Simulation summary

When tetragonal Lu4O5I2 (space group P-4m2) is calculated with r2SCAN, the net spin moment is 0.00 μ_B/atom.
When Mg2CrF6 (space group Pmn21) is calculated with r²SCAN+rVV10, the net spin moment is 0.00 μ_B/atom.
When monoclinic Sr2Bi2O2Se3 (space group C2/m) is calculated with r²SCAN+rVV10, the net spin moment is 0.00 μ_B/atom.
When Co3InN (space group Pm-3m) is calculated with r2SCAN, the net spin moment is 0.66 μ_B/atom.
We ran r2SCAN on CsSrBr3 (space group Cmcm) and found that its net spin moment is 0.00 μ_B/atom.
We ran r2SCAN on trigonal HgAsO3 (space group P-31m) and found that its net spin moment is 0.00 μ_B/atom.
When BaPbP2S6 (space group Pc) is calculated with r²SCAN+rVV10, the net spin moment is 0.00 μ_B/atom.
We ran r2SCAN on orthorhombic ScRhSi2 (space group Cmcm) and found that its net spin moment is 0.00 μ_B/atom.